DFT results

* corundum-type Ga2O3, (0001) in-plane biaxial strain of +2%, no out-of-plane cell relaxation: DFT (PBE) computed band gap 2.31 eV; vs expt.: unstrained Ga2O3 (α, corundum, R-3c): band gap = 5.1 eV
* trigonal Mg2SSe (P3m1): DFT (PBE) V/N 24.9 A^3/atom
* tetragonal NbRuBa2O6 (P4/mmm): DFT (PBEsol) magnetic moment per atom 0.10 μB/atom
* monoclinic Si2GeP4 (P2_1/m): DFT (PBE) density 2.660 g/cm^3, mean NN distance 2.272 Å, unit-cell parameter a 9.774 Å, lattice parameter b 3.734 Å, cell length c 9.926 Å, lattice angle β of the conventional cell 119.5 deg
* tetragonal LiNaCl2 (P4/mmm): PET-MAD-S 1.6 (machine-learned potential) min. optical phonon freq. at Γ (imag. as negative) 41.50 cm^-1
* LaTi2SbO6 (Cm): SevenNet-l3i5 (machine-learned potential) formation energy from the elements -2.61 eV/atom
* tetragonal Al2TeSe (P4/mmm): TPSS formation energy from the elements 0.00 eV/atom
* rhombohedral RhVSr3O6 (R-3c): PBE+U unit-cell parameter a 9.730 Å, cell length c 11.02 Å
* zinc-blende AlP, (110) in-plane biaxial strain of +2.4%, no out-of-plane cell relaxation: TPSS strain energy 14.70 meV/atom, mean biaxial stress (tension positive) 4.552 GPa
* tetragonal LiKH2Se2 (P-4m2): PBE0@PBE computed direct band gap 4.155 eV
* trigonal In2GaN2As (P3m1): DFT (PBE) mean density of states in a window of roughly ±0.2 eV centred on EF 0.100 states/eV per atom
* Hf2Ti3N5 (R-3m): DFT (PBEsol) mean density of states in a window of roughly ±0.2 eV centred on EF 0.377 states/eV per atom